First-principles data

[PBEsol] Mn4CuO8(100) surface in #12, 7.6 Å film: electron affinity = 4.43 eV
[PBEsol] SrIn4Ga3 in P4/mmm, neutral In-on-Ga antisite (8-fold site), 32-atom cell, from the pure elements: formation energy = 0.24 eV
[PBEsol+D3(BJ)] ordered In0.75Al0.25P0.75As0.25 in #8: theoretical widest gap near the Fermi level = 0.772 eV, theoretical gap between filled and empty levels = 0.772 eV
[MS-PBEl] NbPtGe(11-20) surface in #187, 8.6 Å film (remark: doubtful: it includes the strain energy of another functional's geometry): surface energy = 1.64 J/m2
[r2SCAN] Hf3TiVN5 in #160, neutral vacancy on the Hf sublattice (site 2 of 3), 40-atom cell, from the pure elements (remark: doubtful): formation energy = 0.99 eV
[PBEsol] Pt2Si3 in #194, Rh incorporated on the Si sublattice (6-fold site), 4.17% Rh: density of states within about 0.4 eV of the Fermi level = 0.303 states/eV per atom
[r2SCAN] TaNbMnB4(010) surface in #44, 4.8 Å film (remark: doubtful): surface energy = 3.53 J/m2
[r2SCAN] MoNiAl10 in #148, Pd incorporated on the Ni sublattice, 1 in 4: density of states within about 0.4 eV of the Fermi level = 0.471 states/eV per atom